PbSnI6 [R3]; PBE+D3(BJ); lattice parameter a 7.561 Å; unit-cell edge length c 19.79 Å; ρ 5.527 g cm⁻³; nearest-neighbor distance averaged over all atoms 2.946 Å; mean interlayer spacing ⟨d⟩ 6.597 Å
ordered Hf₀.₂₅Zr₀.₅Ti₀.₂₅O₂ [I4̄2m], vanadium incorporated on the Ti sublattice, 1 in 4; DFT-PBE; lattice parameter a 5.061 Å; unit-cell edge length c 10.54 Å; average nearest-neighbor distance at the 4-coordinate dopant site 1.831 Å; lattice volume change on a per-atom basis -0.027 %